Computed values

| crystal | symmetry | system | theory | remark | result |
|---|---|---|---|---|---|
| ordered Hf₀.₇₅Zr₀.₂₅O₂ | P4̄m2 | under biaxial strain of -1% in the (001) plane | PET-OMat-S (machine-learned potential) | - | energy relative to the unstrained structure 4.021 meV per atom; half-trace of the in-plane stress tensor (compression negative) -5.759 GPa |
| SnNb2Te6 | - | sheet | PBE | doubtful: it includes the strain energy of another functional's geometry | E_form -0.3 eV per atom |